Calculated properties

With LAK on r2SCAN geometries, we obtain for a Ga atom (with a share of the trapped electrons; neighbours O at 1.85, 1.86 and 1.93 Å; nearest metal Ga at 2.47 Å; 4.62 Å from the defect) at interstitial H (charge -1; as a hydroxyl; nearest metals Ga at 2.5 Å, Ga at 2.7 Å, Ga at 3.1 Å, Ga at 3.3 Å and Ga at 3.3 Å) in amorphous Ga-Zn oxide (Ga:Zn = 2:1) (remark: such values missed their lab check; a learned potential made the glass; metals trap two of the electrons; includes a lasting rearrangement of the glass) a ⁷¹Ga C_Q of 17.4 MHz and a η (EFG) of 0.53.